* GaPdBa [P-6m2]: SevenNet-l3i5 (machine-learned potential) wavenumber of the lowest-lying optical phonon at the Brillouin zone centre (negative if imaginary) 59.79 cm-1
* Ra4SrO5 [I4/m], on the lattice of Ba4SrO5: DFT-PBEsol wavenumber of the lowest-lying optical phonon at the Brillouin zone centre (negative if imaginary) 49.31 cm-1, relative permittivity εr (electronic contribution, averaged over directions) 4.569, n_avg (long-wavelength limit, mean over directions) 2.138, birefringence Δn (ne − no) 0.045
* SnHgZn3S3Te2 [Cm]: MACE-MPA-0+D3(BJ) (machine-learned potential) wavenumber of the lowest-lying optical phonon at the Brillouin zone centre (negative if imaginary) 21.67 cm-1
* AgLaCaSe3 [P21/m]: DFT-PBEsol wavenumber of the lowest-lying optical phonon at the Brillouin zone centre (negative if imaginary) 48.12 cm-1
* Pb5ZnS5Te [Cm]: PET-OMat-S (machine-learned potential) wavenumber of the lowest-lying optical phonon at the Brillouin zone centre (negative if imaginary) 29.95 cm-1
* PtBaK2O4 [I-4m2]: DFT-HSE06 wavenumber of the lowest-lying optical phonon at the Brillouin zone centre (negative if imaginary) 60.18 cm-1
* BaAlGaPo4 [I222]: DFT-r2SCAN wavenumber of the lowest-lying optical phonon at the Brillouin zone centre (negative if imaginary) 22.06 cm-1
* InAl2BN4 [P-42m], at 7.5 GPa: DFT-r2SCAN wavenumber of the lowest-lying optical phonon at the Brillouin zone centre (negative if imaginary) 216.7 cm-1, κl,avg (300 K) 58.03 W m-1 K-1, lattice contribution to the thermal conductivity normal to the c axis at 300 K 61.27 W m-1 K-1, lattice thermal conductivity κL along c at 300 K 51.54 W m-1 K-1, mean κ_lat of the monoisotopic crystal at T = 300 K 58.62 W m-1 K-1
* Nb4B2SnSe [P-6m2], fixed Nb4B2SnS cell: MACE-MPA-0 (machine-learned potential) wavenumber of the lowest-lying optical phonon at the Brillouin zone centre (negative if imaginary) 75.95 cm-1
* Ba2PdPtGe6 [Amm2]: DFT-r2SCAN wavenumber of the lowest-lying optical phonon at the Brillouin zone centre (negative if imaginary) 77.16 cm-1
* BaCaIrAgN [Imma], -1% biaxial strain in the (001) plane: PET-OMat-S (machine-learned potential) wavenumber of the lowest-lying optical phonon at the Brillouin zone centre (negative if imaginary) 15.30 cm-1
* In4NAs3 [Amm2], biaxial ε∥ = -1.5%, (001) plane: DFT-HSE06 wavenumber of the lowest-lying optical phonon at the Brillouin zone centre (negative if imaginary) 37.76 cm-1